Calculated properties

YRh2Zn3 (P6/mmm) by PET-OMAD-S (machine-learned potential) => bulk modulus B 131 GPa